Simulation summary

With DFT (r2SCAN), we obtain for monoclinic LiBa2Fe2N3 [#15] a cell volume per atom of 17.1 Å3/atom.
Calculations on ScAsO3 [R3m] with hybrid DFT (HSE06) yield a cell volume per atom of 14.6 Å3/atom.